{"formula": "rhombohedral Ta4C3", "sg": "R3m, #160", "case": "neutral vacant carbon site (site 3 of 3), 28-atom supercell", "xc": "DFT (PBEsol)", "mean outward NN displacement Δr around the defect [angstrom]": 0.020, "maximum atomic displacement in the host lattice [angstrom]": 0.097}